Simulation summary

## EuBrF in Pnma
r²SCAN results
remark: the magnetic order is undecided
largest site-resolved magnetic moment: 6.74 μB
μ_0M_s: 1.20 T
min(E_non-FM) − E_FM: 1 meV per magnetic atom

## Mn5As2O12 in R-3
r²SCAN results
largest site-resolved magnetic moment: 4.17 μB
μ_0M_s: 0.00 T
min(E_non-FM) − E_FM: -69 meV per magnetic atom